{"formula": "CrB-type tungsten monoboride", "case": "+2.4% (001) biaxial strain", "experimental value": "WB (oC8, Cmcm): a = 3.19 Å (on the paper's own axes); unstrained WB (β, Cmcm): density = 16 g/cm³", "xc": "r²SCAN", "lattice parameter along the a axis [Å]": 3.237, "lattice parameter b [Å]": 8.653, "c-axis length [Å]": 3.035, "crystal density [g/cm³]": 15.21, "mean distance to the closest neighbouring atom [Å]": 2.088, "minimum first-shell distance around W [Å]": 2.334}
{"formula": "tetradymite-type Sb2SeTe2", "sg": "R-3m, no. 166", "xc": "rVV10", "heat of formation [eV/atom]": -0.18}
{"formula": "Ir2FeCr", "sg": "Pmmm, no. 47", "xc": "LDA", "magnetocrystalline anisotropy per atom (positive favours an easy axis over an easy plane) [meV/atom]": -0.168, "magneto-crystalline anisotropy energy (MAE) per volume (positive values favour an easy axis) [MJ/m³]": -2.189, "orbital moment m_orb of the most strongly magnetic element [Bohr magnetons]": 0.077, "ν_VRH": 0.238, "polycrystalline longitudinal sound velocity [km/s]": 5.868, "transverse sound velocity vt of the polycrystalline aggregate [km/s]": 3.439}
{"formula": "Cd2Pb3S5", "sg": "I4/mmm, no. 139", "case": "+0.75% (100) biaxial strain", "xc": "HSE06", "average volume per atom [A^3/atom]": 24.5}